First-principles data

At the HSE06 on r²SCAN geometries level, an O atom (bonded to 1 In, 1 Ga and 2 Zn; 2.55 Å from the defect) at an O vacancy (charge 0; the missing O was bonded to 1 In, 1 Ga and 2 Zn; nearest metals Ga at 1.5 Å, In at 1.9 Å, Zn at 2.4 Å, Zn at 2.5 Å and Zn at 3.6 Å) in low-density non-crystalline InGaZnO4 (mass density 5.24 g/cm³) (remark: such values missed their lab check; a learned potential made the glass) shows a ¹⁷O QCC (C_Q) of 4.01 MHz.
At the LAK on r²SCAN geometries level, a Zn atom (bonded to 4 O; 2.71 Å from the defect) at an O vacancy (charge +2; the missing O was bonded to 1 Ga and 3 Zn; nearest metals Ga at 2.1 Å, Zn at 2.2 Å, Zn at 2.3 Å, Zn at 2.7 Å and Zn at 3.2 Å) in amorphous mixed oxide of indium, gallium and zinc in the atomic proportions 2:1:2 (remark: such values missed their lab check; a learned potential made the glass; includes a lasting rearrangement of the glass) shows a ⁶⁷Zn quadrupolar coupling constant C_Q of -31.0 MHz.
According to rev-vdW-DF2, Mg in place of one Ti atom 2.2 Å below the Ti(0001) surface (remark: this method missed its lab check on pure metals; magnetic, but relaxed without spin; reference state: magnetic, but relaxed without spin) has a solute segregation energy (zero at the corresponding site 4.5 Å deep, negative where this site is more stable) of 0.28 eV.
According to CCSD(T)//ωB97X-D3(BJ), the gas-phase dissociation TeMe(SH) → TeMe + SH (remark: not checked against measurements) has a ΔE_diss(0 K) of 2.16 eV.
According to rev-vdW-DF2, the band of the symmetric C-H stretch of CH2 bonded to C and Si (mixed with the symmetric C-H stretch of CH2 bonded to two C; one mode per cell) at the reacting site after the step O-H* + Si(nPr)Cl3 → O-Si(nPr)Cl2* + HCl on a-SiO2 terminated by OH at an areal density of 4.1 nm⁻² (1.5 nm² supercell) (remark: such values missed their lab check in r2SCAN+rVV10; one small patch, and a learned potential made the glass; the product may have lower forms) has a harmonic frequency of 2921 cm^-1.
According to r²SCAN on r²SCAN+rVV10 geometries, a surface Mo atom (bonded to O and 10 Mo, and to N of the adsorbate; 1.2 Å below the adsorbate-free surface's top heavy atom) beside adsorbed atomic N on Mo(110) surface with a 1/2 ML (2×1) oxygen overlayer in threefold sites (coverage 0.89 × 10¹⁴ cm⁻²) has a Bader charge on Mo in the ground state of 0.64 e and a final-state Bader charge of Mo, including the core-hole charge of 0.20 e.
According to ωB97M-V//ωB97X-D3(BJ), the gas-phase dissociation InCl3(PMe3)⁻ → InCl2(PMe3)⁻ + Cl (remark: not checked against measurements) has a reaction energy for dissociation at 0 K of 2.84 eV.
At the ωB97M-V//ωB97X-D3(BJ) level, gaseous CF3CF2CFCF2CF2CF3 (remark: not checked against measurements) shows an adiabatic electron affinity Eea of 2.87 eV.
At the harmonic transition-state theory on RPBE//rev-vdW-DF2 level, the elementary step H2* + I* → HI* + H* on tetragonal MoSi2(112) with Si termination shows a log10 of the forward rate constant in site⁻¹ s⁻¹ at 200 °C and unit coverages of 0.0, a log10 of the forward rate constant in site⁻¹ s⁻¹ at 300 °C and unit coverages of 1.6, a log10 of the forward rate constant in site⁻¹ s⁻¹ at 400 °C and unit coverages of 2.7 and a 300 °C reverse rate constant per site at unit coverages, log10(k/s⁻¹) of 11.4.
At the r²SCAN+rVV10 level, wurtzite-structure Al0.83Sc0.17N with 4.17% of its cation sites occupied by Gd (0 GPa, Al38Sc8Gd2N48 quasirandom supercell, single configuration) (remark: this method missed its lab check) shows a kt² of 11.7 %.
According to DFT-HSE06, a Na dopant on a Zr site in monoclinic zirconia has a closest sodium–oxygen distance, charge state +1 of 2.06 Å, a Na displacement from the ideal lattice site, charge state +1 of 0.66 Å, a closest sodium–oxygen distance, charge state 0 of 2.16 Å, a Na displacement from the ideal lattice site, charge state 0 of 0.28 Å, a closest sodium–oxygen distance, charge state -1 of 2.21 Å and a Na displacement from the ideal lattice site, charge state -1 of 0.22 Å.
At the r²SCAN+rVV10//rev-vdW-DF2 level, CHCHCCHO adsorbed on Ru(10-15) (remark: the same calculation in rev-vdW-DF2 missed its lab check) shows a formation energy E_f with respect to gaseous CH4, H2O and H2 of 3.44 eV.
According to transition-state theory on optB88-vdW//r²SCAN+rVV10, the reaction [C4H7O2]* + HfCp(NMe2)3 → NMe2* + [C4H7O2]Hf(C5H5)(NMe2)2* (HfCp(NMe2)3 = (cyclopentadienyl)tris(dimethylamido)hafnium) at a full inhibitor layer of butanoic acid (bound by nPrCOOH + OH* → C4H7O2* + H2O; 5.0 per nm²), less one molecule per cell, on a-HfO2 with an OH site density of 6.7 sites/nm² (surface cell area 1.19 nm², p = 10 Pa) (remark: not checked against measurements; from a constrained structure, not a true saddle; one patch of a glass that a learned potential made; with estimated vibrations) has a base-10 logarithm of the unimolecular rate constant from the adsorbed state in s⁻¹ at 250 °C of -30.4.
At the r²SCAN+rVV10 level, bis(cyclopentadienyl)ruthenium adsorbed on a full inhibitor layer of butylphosphonic acid (bound by BuPO3H2 → PC4H10O3* + ½ H2; 5.4 per nm²), less one molecule per cell, on bare Cu(111) slab (1.48 nm² surface unit cell) (remark: the reference layer relaxed to a lower form) shows a shortest H(molecule)–H(inhibitor) distance of 2.24 Å, a h(Ru) of the precursor above the uppermost heavy atom of the unperturbed layer of 2.7 Å and a net QTAIM (Bader) charge of the adsorbed species of 0.01 e.
At the B3LYP-D4/C-PCM level, the aqueous cleavage of the P-O bond of PO(OH)2-OPO(OH)2 (a cluster model of phosphosilicate glass) by HF with H3O⁺ (3 further explicit waters, etchant at 1 mol/L, its parts already together, associative path) (remark: this method missed its lab check) shows a Gibbs free energy at 25 °C of the upper point relative to the lower point (points taken from the ωB97M-V barrier) of 103.7 kJ/mol.
According to LAK ΔSCF on r²SCAN geometries, an In atom (neighbours O at 2.09, 2.10, 2.16, 2.17, 2.37 and 2.41 Å; nearest metal Ga at 3.14 Å; 2.84 Å from the defect) at interstitial H (charge +1; as a hydroxyl; nearest metals Ga at 2.7 Å, In at 2.8 Å, In at 2.8 Å, In at 2.8 Å and Zn at 2.9 Å) in amorphous mixed oxide of indium, gallium and zinc in the atomic proportions 3:1:2 (remark: not checked against measurements; a learned potential made the glass; includes a lasting rearrangement of the glass; without the cell's charged background, about 0.2 eV higher per unit of positive charge) has an In 3d core-level shift (CLS) from the mean In binding energy in the pristine film of 0.26 eV.
At the harmonic transition-state theory on RPBE//rev-vdW-DF2 level, the reaction Si3H8* → SiH3SiH2* + SiH3* on Si-terminated tetragonal WSi2(112) (remark: the reactant is unbound in this method, so this means little) shows a log10(kf/s⁻¹) at 200 °C of 4.4, a log10(kf/s⁻¹) at 300 °C of 5.8 and a log10(kf/s⁻¹) at 400 °C of 6.7.
At the DFT-r2SCAN level, GaP (F-43m) (in tension along [110], other stresses relaxed) shows a lowest phonon frequency at 22.5% tensile strain (small-supercell wavevectors, translational modes excluded, negative if imaginary) of 1.93 THz.
According to r²SCAN+rVV10, one triplet O2 molecule in a-SiOCN containing 11 at.% H (Si40O40N18C10H14 cell) (lowest-energy site in one cell, centered 2.77 Å from the nearest atom of the pristine glass, shortest contact O–H 2.52 Å) (remark: not checked against measurements; the glass is a bond-switching model; the search can miss sites where the gas takes an electron or reacts) has a dissolution energy (referenced to the free gas, negative if favorable) of -0.30 eV and a change in zero-point energy on dissolution of 0.02 eV.
At the PBEsol on HSE06 geometries level, the complex formed by a C dopant on a Si site and an O dopant on a N site in beta-silicon nitride (P63/m, #176) (charge -2, spin 1/2, on the N site with 3 Si at a mean 1.74 Å, about C1 symmetry, nucleus: Si with 4 N at 1.72 to 1.74 Å, 2.51 Å from the atom with the most spin) (remark: the isotropic part lacks core polarization) shows an isotropic HFCC of ²⁹Si of -9.76 MHz and a ²⁹Si dipolar hyperfine coupling T (A∥ = a_iso + 2T) of -0.89 MHz.
At the DFT-r2SCAN level, Al_Zn with added H near the a-Al2O3/a-InGaZn4O7 interface (d_int = 2.3 Å (in a-InGaZn4O7, from interface #1)) (remark: one site in one model; this method missed its lab check) shows a relaxed O-H bond length, charge +2 of 0.967 Å, an oxygen–hydrogen harmonic stretching wavenumber, charge state +2 of 3719 cm^-1, a fundamental O-H stretch frequency (anharmonic), charge state +2 of 3539 cm^-1, a harmonic O-D bond-stretching wavenumber, charge state q = +2 of 2708 cm^-1 and an anharmonic ν(O-D), q = +2 of 2612 cm^-1.
According to r²SCAN molecular dynamics, one impact of a neutral 25 eV Ar atom on Si(100)-(2×1), with one F on each dimer atom (incident along the normal, aimed at a point 0.1 Å from the highest Si atom, on a line that passes 0.59 Å from F 1.5 Å above the top and 0.10 Å from Si at the top, slab at 0 K, depths below the host's highest atom, negative above it) (remark: one trajectory, not a mean) has a projectile kinetic energy at 42.2 fs of 4.30 eV, a projectile kinetic energy at 61.6 fs of 0.90 eV, a projectile kinetic energy at 103.5 fs of 0.38 eV, a projectile kinetic energy at 146.3 fs of 0.53 eV, a projectile kinetic energy at 215.3 fs of 0.80 eV and a projectile kinetic energy at 247.4 fs of 0.79 eV.
According to DFT-r2SCAN, a Zn atom (bonded to 4 O; 3.89 Å from the defect) at an O vacancy (charge 0; the missing O was bonded to 2 Ga and 1 Zn; nearest metals Ga at 1.5 Å, Ga at 1.6 Å, Zn at 2.0 Å, Zn at 2.7 Å and Zn at 3.6 Å) in a-Ga-Zn-O (cation ratio Ga:Zn = 1:2) (remark: not checked against measurements; a learned potential made the glass; with the core hole its sign may differ) has an initial-state Zn 1s binding energy relative to the average for zinc in the defect-free film of 0.14 eV and an initial-state Zn 1s core-level binding energy shift relative to the same atom in the defect-free structure of -0.04 eV.
According to a collision-limit estimate on r²SCAN-D4//PBE0-D3(BJ), the gas-phase reaction GaCl2(NEtMe) → GaCl2 + NEtMe (remark: not checked against measurements) has an upper-bound log10 k(p→∞) at 200 °C, with k in s⁻¹ of -11.4, an upper-bound log10 k(p→∞) at 300 °C, with k in s⁻¹ of -6.0 and an upper-bound log10 k(p→∞) at 400 °C, with k in s⁻¹ of -2.2.
At the DFT-r2SCAN level, an O atom (neighbours In at 2.11 Å (which has 5 O), In at 2.14 Å (5 O), In at 2.14 Å (5 O); 2.38 Å from the defect) at an O vacancy (charge +1; the missing O was bonded to 3 In and 1 Zn; nearest metals Zn at 1.8 Å, In at 2.1 Å, In at 2.2 Å, In at 2.8 Å and Zn at 3.0 Å) in amorphous mixed oxide of indium, gallium and zinc in the atomic proportions 5:1:3 (remark: not checked against measurements; a learned potential made the glass; it may ionize in a larger cell; this form is never the stable one in HSE06) shows a ¹⁷O a_iso of -64.4 MHz, a ¹⁷O hyperfine tensor eigenvalue closest to zero of -58.1 MHz, a ¹⁷O hyperfine tensor eigenvalue of second-largest magnitude of -58.7 MHz and a ¹⁷O hyperfine principal value (largest in magnitude) of -76.5 MHz.
At the r²SCAN-D4//ωB97X-D3(BJ) level, gaseous RuOF3⁺ (triplet, cation of: trifluorooxoruthenium) (remark: the singlet is spin-contaminated, so the true gap is probably about twice this) shows a singlet energy relative to the triplet (without ZPE) of 0.27 eV.
At the PBE0-D3(BJ)/SMD//B3LYP-D4 level, the aqueous reaction H2O + H6O5Si3 (SMILES O[Si]1(O)O[SiH2]O[SiH2]O1) → Si(OH)3(OSiH2OSiH2OH) (undissociated species, c = 1 mol/L, pure H2O as implicit solvent only) (remark: checked against only a few measurements) shows a reaction free energy at 25 °C of 10.5 kJ/mol.
At the HSE06-D3(BJ)//r²SCAN+rVV10 level, the reaction MoCl5 → MoCl5* (between the inhibitors) at a full inhibitor layer of bis(dimethylamino)dimethylsilane (bound by SiMe2(NMe2)2 + H* → SiC4H12N* + C2H7N; 1.8 per nm²) on a-Al2O3 with an OH site density of 7.2 sites/nm² (1.11 nm² surface unit cell) (remark: not checked against measurements; one patch of a glass that a learned potential made; the slab has a lower form) shows a reaction energy to the adsorbed products, relative to the separated reactants of -2.13 eV.
According to PBE0-D3(BJ)//ωB97X-D3(BJ), the gas-phase dissociative electron attachment e⁻ + EtSH → C2H5 + SH⁻ (parent molecule: ethanethiol) (remark: not checked against measurements) has a thermodynamic threshold energy at 0 K of 0.87 eV.
According to r²SCAN+rVV10, a full inhibitor layer of ethanol (bound by EtOH + OH* → C2H5O* + H2O) on amorphous TiO2 with 4.1 OH per nm² (1.46 nm² cell, 4.1 molecules per nm²) (remark: this method missed its lab check on layers' densities and losses; one patch of a glass that a learned potential made; sensitive to the site) has a mean reaction energy per molecule of -0.14 eV and a reaction energy for reinstating the most weakly bound molecule in the layer of 0.07 eV.
At the ωB97M-V//ωB97X-D3(BJ) level, the gas-phase dissociation SiH(NHtBu)2⁻ → Si(NHtBu)2 + H⁻ (remark: not checked against measurements) shows a reaction energy for dissociation at 0 K of 1.93 eV.
At the DFT-r2SCAN level, an O atom (bonded to 4 In; 2.83 Å from the defect) at an O vacancy holding one H (charge +1; as H on metal; the missing O was bonded to 4 In; nearest metals In at 2.0 Å, In at 2.1 Å, In at 2.2 Å, In at 2.8 Å and In at 3.7 Å) in amorphous mixed oxide of indium, gallium and zinc in the atomic proportions 4:1:1 (remark: such values missed their lab check; a learned potential made the glass) shows a ¹⁷O QCC (C_Q) of 1.43 MHz and an asymmetry parameter of the nuclear quadrupole interaction of 0.65.